Computed values

Task: estimate the r²SCAN result for V$_{2}$Rh$_{5}$Ir (space group No. 38).
Answer: Ir-site V$_{zz}$ 6.93 ×10²¹ V/m², (V$_{xx}$ − V$_{yy}$)/V$_{zz}$ at the Ir site 0.92, Ir NQCC (absolute value) 137 MHz and highest ν$_{NQR}$(Ir) 77.3 MHz

Task: estimate the r²SCAN result for Pd$_{6}$Au$_{2}$Bi (space group No. 12).
Answer: Au-site V$_{zz}$ -6.97 ×10²¹ V/m², (V$_{xx}$ − V$_{yy}$)/V$_{zz}$ at the Au site 0.67, Au NQCC (absolute value) 92.2 MHz and highest ν$_{NQR}$(Au) 49.4 MHz

Task: estimate the r²SCAN result for Ra2BiIrO6 (space group Fm-3m).
Answer: Ra-site V$_{zz}$ 0.00 ×10²¹ V/m² and Ir-site V$_{zz}$ 0.00 ×10²¹ V/m²

Task: estimate the r²SCAN result for La$_{5}$Pt$_{2}$Bi (space group No. 140).
Answer: Pt-site V$_{zz}$ 1.07 ×10²¹ V/m², (V$_{xx}$ − V$_{yy}$)/V$_{zz}$ at the Pt site 0.52, Bi-site V$_{zz}$ -2.05 ×10²¹ V/m², Bi NQCC (absolute value) 20.9 MHz and highest ν$_{NQR}$(Bi) 3.48 MHz

Q: What does r²SCAN give for NbCoIrGa (space group No. 119)?
A: The Ir-site V$_{zz}$ is -3.96 ×10²¹ V/m², the (V$_{xx}$ − V$_{yy}$)/V$_{zz}$ at the Ir site is 0.00, the Ir NQCC (absolute value) is 78.1 MHz and the highest ν$_{NQR}$(Ir) is 39.1 MHz.

Q: What does r²SCAN give for Sc$_{4}$AuGa$_{3}$ (space group No. 25)?
A: The Au-site V$_{zz}$ is 24.0 ×10²¹ V/m², the (V$_{xx}$ − V$_{yy}$)/V$_{zz}$ at the Au site is 0.32, the Au NQCC (absolute value) is 318 MHz and the highest ν$_{NQR}$(Au) is 162 MHz.

Q: What does r²SCAN give for Ba$_{2}$Pd$_{6}$AuB (space group No. 166)?
A: The B-site V$_{zz}$ is 0.11 ×10²¹ V/m², the B NQCC (absolute value) is 0.105 MHz and the highest ν$_{NQR}$(B) is 0.053 MHz.

Task: estimate the r²SCAN result for NiRh$_{4}$IrGa$_{2}$ (space group No. 123).
Answer: Ir-site V$_{zz}$ -7.56 ×10²¹ V/m², (V$_{xx}$ − V$_{yy}$)/V$_{zz}$ at the Ir site 0.00, Ir NQCC (absolute value) 149 MHz and highest ν$_{NQR}$(Ir) 74.6 MHz

Task: estimate the r²SCAN result for Y3Ir2Pd (space group Cmmm).
Answer: Ir-site V$_{zz}$ -6.64 ×10²¹ V/m², (V$_{xx}$ − V$_{yy}$)/V$_{zz}$ at the Ir site 0.28, Ir NQCC (absolute value) 131 MHz and highest ν$_{NQR}$(Ir) 66.4 MHz

Q: What does r²SCAN+rVV10 give for SrHgPaCl$_{6}$ (space group No. 163)?
A: The Hg-site V$_{zz}$ is 0.99 ×10²¹ V/m² and the (V$_{xx}$ − V$_{yy}$)/V$_{zz}$ at the Hg site is 0.00.

Q: What does r²SCAN give for ScRuIrSi$_{2}$ (space group No. 119)?
A: The Si-site V$_{zz}$ is -0.47 ×10²¹ V/m² and the (V$_{xx}$ − V$_{yy}$)/V$_{zz}$ at the Si site is 0.08.

Task: estimate the r²SCAN result for Ca2IrPd3Sn4 (space group P-4m2).
Answer: Ir-site V$_{zz}$ -3.63 ×10²¹ V/m² and (V$_{xx}$ − V$_{yy}$)/V$_{zz}$ at the Ir site 0.00

Task: estimate the r²SCAN result for Rh$_{2}$AuSi$_{4}$ (space group No. 166).
Answer: Au-site V$_{zz}$ -29.2 ×10²¹ V/m², (V$_{xx}$ − V$_{yy}$)/V$_{zz}$ at the Au site 0.00, Au NQCC (absolute value) 386 MHz and highest ν$_{NQR}$(Au) 193 MHz

Q: What does r²SCAN give for Ni8Ir2Zn (space group C2/m)?
A: The Ir-site V$_{zz}$ is 2.66 ×10²¹ V/m², the (V$_{xx}$ − V$_{yy}$)/V$_{zz}$ at the Ir site is 0.72, the Ir NQCC (absolute value) is 52.5 MHz and the highest ν$_{NQR}$(Ir) is 28.4 MHz.

Q: What does r²SCAN+rVV10 give for CsK$_{2}$Au$_{3}$As$_{2}$ (space group No. 166)?
A: The Au-site V$_{zz}$ is -45.3 ×10²¹ V/m², the (V$_{xx}$ − V$_{yy}$)/V$_{zz}$ at the Au site is 0.09, the Au NQCC (absolute value) is 599 MHz and the highest ν$_{NQR}$(Au) is 300 MHz.

Q: What does r²SCAN give for Ag$_{7}$Au$_{3}$Sn (space group No. 156)?
A: The Au-site V$_{zz}$ is 11.3 ×10²¹ V/m², the (V$_{xx}$ − V$_{yy}$)/V$_{zz}$ at the Au site is 0.85, the Au NQCC (absolute value) is 150 MHz and the highest ν$_{NQR}$(Au) is 83.7 MHz.

Q: What does r²SCAN give for HfZr$_{2}$IrAu$_{2}$Al$_{3}$ (space group No. 38)?
A: The Au-site V$_{zz}$ is -9.94 ×10²¹ V/m², the (V$_{xx}$ − V$_{yy}$)/V$_{zz}$ at the Au site is 0.28, the Au NQCC (absolute value) is 131 MHz and the highest ν$_{NQR}$(Au) is 66.6 MHz.

Q: What does r²SCAN give for PdPtAuSn (space group No. 119)?
A: The Au-site V$_{zz}$ is -11.9 ×10²¹ V/m², the (V$_{xx}$ − V$_{yy}$)/V$_{zz}$ at the Au site is 0.00, the Au NQCC (absolute value) is 158 MHz and the highest ν$_{NQR}$(Au) is 78.8 MHz.

Task: estimate the r²SCAN result for CsAuC$_{2}$ (space group No. 123).
Answer: Au-site V$_{zz}$ -102 ×10²¹ V/m² and (V$_{xx}$ − V$_{yy}$)/V$_{zz}$ at the Au site 0.00

Q: What does r²SCAN give for Ba4Mg3Ag2 (space group C2/m)?
A: The Ag-site V$_{zz}$ is 7.95 ×10²¹ V/m² and the (V$_{xx}$ − V$_{yy}$)/V$_{zz}$ at the Ag site is 0.38.

Task: estimate the r²SCAN result for V$_{2}$RuIr (space group No. 63).
Answer: Ru-site V$_{zz}$ -1.96 ×10²¹ V/m²

Q: What does r²SCAN+rVV10 give for RbTl2IrBr6 (space group Pmmn)?
A: The Ir-site V$_{zz}$ is 1.50 ×10²¹ V/m², the (V$_{xx}$ − V$_{yy}$)/V$_{zz}$ at the Ir site is 0.13, the Ir NQCC (absolute value) is 29.6 MHz and the highest ν$_{NQR}$(Ir) is 14.8 MHz.

Task: estimate the r²SCAN result for NiAuAl (space group I4mm).
Answer: Au-site V$_{zz}$ -13.0 ×10²¹ V/m² and (V$_{xx}$ − V$_{yy}$)/V$_{zz}$ at the Au site 0.00

Task: estimate the r²SCAN result for MgAu2Zn4 (space group P42/mnm).
Answer: Au-site V$_{zz}$ 26.7 ×10²¹ V/m² and (V$_{xx}$ − V$_{yy}$)/V$_{zz}$ at the Au site 0.06

Task: estimate the r²SCAN result for Au2InSn3 (space group Ibam).
Answer: Au-site V$_{zz}$ -3.35 ×10²¹ V/m², (V$_{xx}$ − V$_{yy}$)/V$_{zz}$ at the Au site 0.06, Au NQCC (absolute value) 44.3 MHz and highest ν$_{NQR}$(Au) 22.1 MHz

Task: estimate the r²SCAN result for Sc2PtGe (space group P21/m).
Answer: Pt-site V$_{zz}$ 34.2 ×10²¹ V/m² and (V$_{xx}$ − V$_{yy}$)/V$_{zz}$ at the Pt site 0.03

Q: What does r²SCAN give for Sc$_{4}$CuAuC$_{2}$ (space group No. 187)?
A: The Au-site V$_{zz}$ is 13.7 ×10²¹ V/m² and the (V$_{xx}$ − V$_{yy}$)/V$_{zz}$ at the Au site is 0.00.

Q: What does r²SCAN give for HfTi2NiIr2Al3 (space group Amm2)?
A: The Hf-site V$_{zz}$ is 17.2 ×10²¹ V/m², the (V$_{xx}$ − V$_{yy}$)/V$_{zz}$ at the Hf site is 0.38, the Hf NQCC (absolute value) is 1398 MHz and the highest ν$_{NQR}$(Hf) is 295 MHz.

Task: estimate the r²SCAN result for Ba$_{6}$AgAs (space group No. 163).
Answer: As-site V$_{zz}$ -1.38 ×10²¹ V/m², (V$_{xx}$ − V$_{yy}$)/V$_{zz}$ at the As site 0.00, As NQCC (absolute value) 10.4 MHz and highest ν$_{NQR}$(As) 5.18 MHz

Task: estimate the r²SCAN result for CuGeIrS$_{4}$ (space group No. 74).
Answer: Ir-site V$_{zz}$ -8.37 ×10²¹ V/m², (V$_{xx}$ − V$_{yy}$)/V$_{zz}$ at the Ir site 0.84, Ir NQCC (absolute value) 165 MHz and highest ν$_{NQR}$(Ir) 91.6 MHz

Q: What does r²SCAN give for PtCuAl$_{3}$ (space group No. 11)?
A: The Pt-site V$_{zz}$ is 5.72 ×10²¹ V/m² and the (V$_{xx}$ − V$_{yy}$)/V$_{zz}$ at the Pt site is 0.51.

Task: estimate the r²SCAN result for PdHg (space group No. 198).
Answer: Hg-site V$_{zz}$ -15.5 ×10²¹ V/m² and (V$_{xx}$ − V$_{yy}$)/V$_{zz}$ at the Hg site 0.00